First-principles data

Q: What does DD-r2SCANH with spin-orbit coupling give for GeSi15C16 [Pmm2]?
A: The calculated E_gap is 2.52 eV.